Computed values

cubic PtIn₂ (Fm-3m) | PBEsol | density of states within about 0.2 eV of the Fermi energy: 0.376 states/eV per atom | ⟨v_F⟩: 11.41 10⁵ m/s | modulus of rigidity (Hill average): 30.96 GPa | Young's modulus (Voigt–Reuss–Hill average): 84.76 GPa | C11: 145.5 GPa | C12: 88.79 GPa
Hg2GaBC2 (P-6m2) | PBE | density of states within about 0.2 eV of the Fermi energy: 0.429 states/eV per atom
FePtB2 (Amm2) | PBE | density of states within about 0.2 eV of the Fermi energy: 0.393 states/eV per atom | ⟨v_F⟩: 3.482 10⁵ m/s | spin polarisation in the vicinity of the Fermi level: -13.14 % | highest spin moment of any atom: 1.359 μB
rhombohedral TiCrCN (R3m), at the lattice parameters of TiWCN | r2SCAN | density of states within about 0.2 eV of the Fermi energy: 0.340 states/eV per atom | ⟨v_F⟩: 3.381 10⁵ m/s | spin polarisation in the vicinity of the Fermi level: 53.45 % | highest spin moment of any atom: 2.349 μB
trigonal Ti₄Mo₂CN (P-3m1), P = 4 GPa | LDA | density of states within about 0.2 eV of the Fermi energy: 0.897 states/eV per atom
Ti2PdNiSi4 (Pm), +1.2% uniaxial strain along [001] | r2SCAN | density of states within about 0.2 eV of the Fermi energy: 0.409 states/eV per atom
cubic MnPd₃ (Pm-3m), at the lattice parameters of MnNi₃ | PBE | density of states within about 0.2 eV of the Fermi energy: 0.962 states/eV per atom | spin polarisation in the vicinity of the Fermi level: 41.49 % | modulus of rigidity (Hill average): 157.7 GPa | Young's modulus (Voigt–Reuss–Hill average): 432.0 GPa | C11: 659.9 GPa | C12: 500.1 GPa
rock-salt CdTe (Fm-3m) | LDA | density of states within about 0.2 eV of the Fermi energy: 0.458 states/eV per atom | ⟨v_F⟩: 5.944 10⁵ m/s | modulus of rigidity (Hill average): 24.16 GPa | Young's modulus (Voigt–Reuss–Hill average): 64.08 GPa | C11: 114.4 GPa | C12: 35.02 GPa [experimental value: CdTe (F-43m): shear modulus 14.2 GPa, Young's modulus 36.5 GPa (polycrystal, 298 K, hot-pressed Irtran)]
NbCrSi (P-62m) | PW91 | density of states within about 0.2 eV of the Fermi energy: 0.523 states/eV per atom
monoclinic NbWS₄ (Cm), +1% isotropic strain within the (100) plane | r²SCAN+D3(BJ) | density of states within about 0.2 eV of the Fermi energy: 0.381 states/eV per atom | E(ε) − E(0): 3.093 meV per atom | average in-plane stress (tensile positive): 2.759 GPa
MnP₂GeTe₆, nanosheet | PBEsol | density of states within about 0.2 eV of the Fermi energy: 0.554 states/eV per atom | spin polarisation in the vicinity of the Fermi level: -16.78 % | highest spin moment of any atom: 1.230 μB
tetragonal HfTiNbN₃ (I4mm), +3% isotropic strain within the (110) plane | PBE | density of states within about 0.2 eV of the Fermi energy: 0.359 states/eV per atom | E(ε) − E(0): 33.01 meV per atom | average in-plane stress (tensile positive): 14.96 GPa
tetragonal PbSrTa₂O₆ (P4/mmm), at the lattice parameters of BaSrTa₂O₆ | PBE | density of states within about 0.2 eV of the Fermi energy: 0.376 states/eV per atom
orthorhombic RuCu (Cmmm) | LDA | density of states within about 0.2 eV of the Fermi energy: 1.244 states/eV per atom | ⟨v_F⟩: 3.709 10⁵ m/s
orthorhombic CoPtSi₂ (Pmc2₁), [100]–[010] shear strain: +3.38% | r2SCAN | density of states within about 0.2 eV of the Fermi energy: 0.197 states/eV per atom | E(ε) − E(0): 6.191 meV per atom | shear stress: 4.425 GPa
CaLaPd4Ge4 (C2/m), +1.5% uniaxial strain along [010] | PBE | density of states within about 0.2 eV of the Fermi energy: 0.520 states/eV per atom
β-molybdenum digermanide (I4/mmm), +1% isotropic strain within the (001) plane | r²SCAN+rVV10 | density of states within about 0.2 eV of the Fermi energy: 0.167 states/eV per atom | ⟨v_F⟩: 3.987 10⁵ m/s
elemental bismuth-IV (Cmce), [010]–[100] shear strain: +5.4% | TPSS (remark: doubtful: the k-mesh, or the interpolation on it, may be too coarse) | density of states within about 0.2 eV of the Fermi energy: 0.548 states/eV per atom
ZrS (P4/nmm), -0.75% biaxial strain in the (001) plane | PBEsol | density of states within about 0.2 eV of the Fermi energy: 0.650 states/eV per atom
hexagonal LuAuGe (P6₃mc), uniaxially strained by +1% along [0001], zero transverse strain | PBEsol (remark: doubtful) | density of states within about 0.2 eV of the Fermi energy: 0.155 states/eV per atom
orthorhombic Nb₂AsP (Imm2), -2.25% biaxial strain in (001), no Poisson relaxation | PBEsol | density of states within about 0.2 eV of the Fermi energy: 0.171 states/eV per atom | E(ε) − E(0): 26.02 meV per atom | average in-plane stress (tensile positive): -11.69 GPa
orthorhombic W₃GeSi₅ (Fmm2), -1% strain applied along the [001] axis | r2SCAN (remark: doubtful) | density of states within about 0.2 eV of the Fermi energy: 0.071 states/eV per atom
monoclinic Hf₂ZrMoC₄ (C2/m), [100]–[010] shear strain: +4.5% | PBE | density of states within about 0.2 eV of the Fermi energy: 0.361 states/eV per atom | E(ε) − E(0): 15.93 meV per atom | shear stress: 9.454 GPa
TiTaNb2N4 (P2/m), at 2.5 GPa | PBEsol | density of states within about 0.2 eV of the Fermi energy: 0.462 states/eV per atom